[PBEsol] Mn2NiZn (P4/mmm), (110) surface plane, film thickness 4.1 Å: avg. NN distance rNN = 2.432 Å, height difference between the highest and lowest nuclei in the film = 2.165 Å, minimum distance between any two atoms = 2.387 Å